First-principles data

formula  symmetry  functional  mean atomic volume [Å³/atom]
monoclinic AsGe2Mg2P3  C2  DFT (r2SCAN)  22.7
monoclinic Al2K2STe3  C2  r2SCAN+rVV10  32.6